LAK on r2SCAN geometries predicts that an O atom (bonded to 3 Ga; 2.92 Å from the defect) at an O vacancy (charge +2; the missing O was bonded to 3 Ga; nearest metals Ga at 1.7 Å, Ga at 2.1 Å, Ga at 2.7 Å, Ga at 2.7 Å and In at 3.3 Å) in amorphous InGaZnO4 (cooled at 3 K/ps) (remark: such values missed their lab check; a learned potential made the glass; includes a lasting rearrangement of the glass) has a C_Q (e²qQ/h) of ¹⁷O of 4.76 MHz.